{"formula": "ordered Hf₀.₇₅Ti₀.₂₅O₂", "sg": "Amm2, orthorhombic", "xc": "PBEsol", "formation energy from the elements [eV per atom]": -3.5}
{"formula": "Bi₂O₆ScTi", "sg": "R3, rhombohedral", "xc": "PBE", "formation energy from the elements [eV per atom]": -2.2}
{"formula": "AsMg₁₀Tl", "sg": "Amm2, orthorhombic", "xc": "PBE", "remark": "doubtful: it includes the strain energy of another functional's geometry", "formation energy from the elements [eV per atom]": 0.0}
{"formula": "Al2PSb", "sg": "R3m", "xc": "PBEsol", "formation energy from the elements [eV per atom]": -0.3}
{"formula": "SeTe₅Zn₆", "sg": "Cm, monoclinic", "xc": "r2SCAN", "remark": "doubtful: it includes the strain energy of another functional's geometry", "formation energy from the elements [eV per atom]": -0.6}
{"formula": "GaN₆Sc₅", "sg": "C2/m, monoclinic", "xc": "r2SCAN", "formation energy from the elements [eV per atom]": -1.8}
{"formula": "Se₄SnTa", "sg": "P3̄m1, trigonal", "xc": "rev-vdW-DF2", "remark": "doubtful: it includes the strain energy of another functional's geometry", "formation energy from the elements [eV per atom]": -0.5}
{"formula": "FeGa₂Te₄", "sg": "P4̄2m, tetragonal", "xc": "PBEsol", "remark": "not the ground state", "formation energy from the elements [eV per atom]": -0.1}
{"formula": "CaSSe", "sg": "Cc, monoclinic", "xc": "LDA", "formation energy from the elements [eV per atom]": -1.4}
{"formula": "CGeSn₄", "sg": "Cm, monoclinic", "xc": "MS2", "remark": "doubtful: it includes the strain energy of another functional's geometry", "formation energy from the elements [eV per atom]": 0.4}
{"formula": "BiKO₂", "sg": "R3̄m, rhombohedral", "xc": "PW91", "remark": "doubtful: it includes the strain energy of another functional's geometry", "formation energy from the elements [eV per atom]": -1.3}
{"formula": "ordered Ca₃Sn₀.₅Ge₀.₅O", "sg": "P4/mmm, tetragonal", "xc": "PBEsol", "formation energy from the elements [eV per atom]": -1.7}
{"formula": "CPbY₃", "sg": "Pm3̄m, cubic", "xc": "PET-MAD-S 1.6 (machine-learned potential)", "formation energy from the elements [eV per atom]": -0.8}
{"formula": "cubic CaTiO3", "sg": "Pm-3m", "xc": "PBE", "formation energy from the elements [eV per atom]": -3.1, "experiment": "CaTiO3 (Pnma): formation enthalpy -1660.6 kJ/mol (298 K)"}
{"formula": "ordered CuCd₀.₅Zn₀.₅O₂", "sg": "P4/mmm, tetragonal", "xc": "AM05", "formation energy from the elements [eV per atom]": -0.7}
{"formula": "ordered PbHf₀.₅Ti₀.₅O₃", "sg": "P4/mmm, tetragonal", "xc": "PBEsol", "formation energy from the elements [eV per atom]": -2.4}
{"formula": "Ti2CoSi", "sg": "F-43m", "xc": "PET-OMat-S (machine-learned potential)", "formation energy from the elements [eV per atom]": -0.4}
{"formula": "columbium carbide", "sg": "P6₃mc, hexagonal", "xc": "PET-MAD-S 1.6 (machine-learned potential)", "formation energy from the elements [eV per atom]": -0.1, "experiment": "NbC (Fm-3m): formation enthalpy -140.7 kJ/mol, or -0.7291 eV/atom (298 K)"}
{"formula": "lithium niobate-type zinc metagermanate", "xc": "SevenNet-0 (machine-learned potential)", "formation energy from the elements [eV per atom]": -1.5}
{"formula": "Al₂BInN₄", "sg": "P3m1, trigonal", "xc": "rev-vdW-DF2", "formation energy from the elements [eV per atom]": -0.1}
{"formula": "BiGaS₃", "case": "freestanding sheet", "xc": "PET-OMat-S (machine-learned potential)", "formation energy from the elements [eV per atom]": -0.4}
{"formula": "CaSnHf2O6", "sg": "Amm2", "xc": "PBEsol", "formation energy from the elements [eV per atom]": -3.0}
{"formula": "Mn2CoNi", "sg": "P4/mmm", "xc": "PBEsol", "formation energy from the elements [eV per atom]": 0.0}
{"formula": "BaLi₂RbSe₄", "sg": "I4mm, tetragonal", "xc": "r2SCAN", "remark": "doubtful: it includes the strain energy of another functional's geometry", "formation energy from the elements [eV per atom]": -1.3}